Simulation summary

formula; space group; case; functional; remark; result
α-pentalithium aluminate; -; -; r2SCAN with HSE06 band edges; only lower bounds; "p-type doping limit above the VBM 1.53 eV; depth of the n-type pinning level below E_C 0.59 eV"
chromyl fluoride; P21/c; (001) slab, F-terminated, with O beneath, from the bulk band edges; HSE06; -; ionization potential (IP) 10.24 eV